hexagonal Hf2N2Se [P6_3/mmc], +1.6% biaxial strain in the (0001) plane; DFT-HSE06; calculated smallest direct gap 2.675 eV